Within HSE06 ΔSCF on r2SCAN+rVV10 geometries, an O atom (in C6H19BHfN3O2; bonded to H and B; accepting an H bond from O) of the adsorbed product of the step B-O-H* + Hf(NMe2)4 → B-O-Hf(NMe2)3* + HNMe2 (earlier: BCl3 binds at O-H and loses Cl as HCl, then H2O replaces the grafted group's Cl with OH, releasing HCl (twice)) on α-cristobalite SiO2 (101) with silanol number αOH = 4.9 nm⁻² (single silanols) (areal coverage of 0.61 per square nanometer) (remark: its lab check passed, but had no case like this; the product may have lower forms) is found to have an O 1s core ionization energy (relative to the vacuum level of the surface with no adsorbate, calibrated using one experimental peak) of 538.84 eV and an EB(O 1s) − EB(substrate O 1s) of 0.88 eV.